AlCl3/anatase TiO2(101) adsorption system with a bare substrate, intact molecule, surface coverage 0.86 nm^-2 | r²SCAN+rVV10 | shortest interfacial Cl-Ti bond, adsorbate Cl to substrate Ti: 2.68 Å | shortest interfacial Al-O bond, adsorbate Al to substrate O: 1.77 Å | largest-magnitude change in Al-Cl bond length on adsorption (signed): 0.122 Å
TiCpCl3 adsorbed on N/Ti-terminated TiN(100) | rev-vdW-DF2 | nearest-neighbour Cl_ads–Ti_surf distance: 2.60 Å | longest Ti-C bond length in the adsorbate: 2.38 Å | r_max(C–C), adsorbate-internal bonds: 1.43 Å | longest Ti-Cl bond length in the adsorbate: 2.39 Å
TiCl4 adsorbed on bare C54-TiSi2(001), coverage 0.64 per nm², reacted: split into TiCl3 (on Si and Ti) and Cl (on Ti), 1 Ti-Cl bond opened | optB88-vdW (remark: the thin slab distorts; the surface is metastable, as it has a lower form) | shortest interfacial Cl-Ti bond, adsorbate Cl to substrate Ti: 2.28 Å